{"compound": "the gas-phase dissociative ionization e⁻ + GaF2I → GaFI⁺ + F + 2 e⁻", "method": "CCSD(T)//ωB97X-D3(BJ)", "remark": "not checked against measurements", "thermodynamic threshold (T = 0 K) [eV]": 13.26}
{"compound": "gas-phase dissociative electron attachment e⁻ + PCl2(NHMe) → PCl(NHMe)⁻ + Cl", "method": "ωB97M-V//ωB97X-D3(BJ)", "remark": "not checked against measurements", "thermodynamic threshold (T = 0 K) [eV]": 2.33}
{"compound": "gas-phase ion-pair formation e⁻ + GeCl4(py) → GeCl3(py)⁺ + Cl⁻ + e⁻", "system": "py: pyridine", "method": "PBE0-D3(BJ)//ωB97X-D3(BJ)", "remark": "not checked against measurements", "thermodynamic threshold (T = 0 K) [eV]": 5.56}
{"compound": "production of CF3⁻ plus AlCl2 by dissociative attachment of a free electron to vapor-phase Al(CF3)Cl2", "method": "B2GP-PLYP-D3(BJ)//ωB97X-D3(BJ)", "remark": "not checked against measurements", "thermodynamic threshold (T = 0 K) [eV]": 1.53}
{"compound": "gas-phase electron-impact dissociative ionization e + AsF2Cl → AsFCl⁺ + F + 2e", "method": "PBE0-D3(BJ)//ωB97X-D3(BJ)", "remark": "not checked against measurements", "thermodynamic threshold (T = 0 K) [eV]": 13.47}
{"compound": "EI fragmentation of gaseous Ta(SH) to Ta⁺ (Ta(SH) + e⁻ → Ta⁺ + SH + 2e⁻)", "method": "ωB97M-V//ωB97X-D3(BJ)", "remark": "not checked against measurements; a ground state's spin is unsure; an atom's spin-orbit lowering may be too small", "thermodynamic threshold (T = 0 K) [eV]": 10.90}
{"compound": "the gas-phase dissociative ionization e⁻ + SbH2Me → SbHMe⁺ + H + 2 e⁻", "method": "CCSD(T)//ωB97X-D3(BJ)", "remark": "not checked against measurements", "thermodynamic threshold (T = 0 K) [eV]": 10.78}
{"compound": "IrFCl⁻ + F dissociation channel of electron attachment to an isolated IrF2Cl molecule", "method": "ωB97M-V//ωB97X-D3(BJ)", "remark": "not checked against measurements", "thermodynamic threshold (T = 0 K) [eV]": 0.49}
{"compound": "gas-phase dissociative ionization e⁻ + GeMe3(SiH3) → GeMe3⁺ + SiH3 + 2 e⁻", "method": "PBE0-D3(BJ)//ωB97X-D3(BJ)", "remark": "not checked against measurements", "thermodynamic threshold (T = 0 K) [eV]": 9.35}
{"compound": "dissociation of an isolated HfOBr molecule into HfBr and O⁻ upon capture of a free electron", "method": "ωB97M-V//ωB97X-D3(BJ)", "remark": "not checked against measurements", "thermodynamic threshold (T = 0 K) [eV]": 5.89}
{"compound": "gas-phase dissociative electron attachment e⁻ + InMe2(hfac) → InMe(hfac) + CH3⁻", "system": "hfac: hexafluoroacetylacetonato", "method": "ωB97M-V//ωB97X-D3(BJ)", "remark": "not checked against measurements", "thermodynamic threshold (T = 0 K) [eV]": 2.80}
{"compound": "gas-phase dissociative electron attachment e⁻ + InMe(iPr) → In(iPr)⁻ + CH3", "method": "r2SCAN-D4//ωB97X-D3(BJ)", "remark": "not checked against measurements", "thermodynamic threshold (T = 0 K) [eV]": 0.73}
{"compound": "EI fragmentation of gaseous Co(SiCl3) to Co⁺ (Co(SiCl3) + e⁻ → Co⁺ + SiCl3 + 2e⁻)", "method": "CCSD(T)//ωB97X-D3(BJ)", "remark": "not checked against measurements", "thermodynamic threshold (T = 0 K) [eV]": 10.21}
{"compound": "the gas-phase dissociative electron attachment e⁻ + GeH3(iBu) → GeH3⁻ + iBu", "method": "CCSD(T)//ωB97X-D3(BJ)", "remark": "not checked against measurements", "thermodynamic threshold (T = 0 K) [eV]": 1.63}
{"compound": "gas-phase dissociative ionization e⁻ + SiCl2(OMe2) → SiCl2 + Me2O⁺ + 2 e⁻", "method": "r2SCAN-D4//ωB97X-D3(BJ)", "remark": "not checked against measurements", "thermodynamic threshold (T = 0 K) [eV]": 10.13}
{"compound": "the gas-phase dissociative electron attachment e⁻ + Ta(NtBu)F3 → Ta(NtBu)F2 + F⁻", "method": "ωB97M-V//ωB97X-D3(BJ)", "remark": "not checked against measurements", "thermodynamic threshold (T = 0 K) [eV]": 3.14}